Computed values

compound	method	excess volume [Å]	resistance-area product [fΩ m²]
Ru (21-30) grain boundary with substitutional O at the loose site	r²SCAN	0.851	0.697
Σ13(510) grain boundary in Cu with substitutional S at the loose site	r²SCAN	0.800	0.557